When the (11-20) surface of TaCrAlC (P-6m2) (7.4 Å film) is calculated with HSE06, the work function Φ is 3.84 eV.